First-principles data

Within r2SCAN+rVV10, Hf(NEt2)4 adsorbed on TiN(111), with a full layer of O in the places of the next N (adsorbed without dissociation, 0.68/nm²) (remark: an idealized termination; a bond of the surface opens) is found to have a shortest bond from adsorbate N to surface Ti of 2.03 Å, a largest change in hafnium-nitrogen bond length on adsorption of 0.220 Å, a largest change in carbon-nitrogen bond length on adsorption of 0.065 Å and a largest change in carbon-hydrogen bond length on adsorption of -0.014 Å.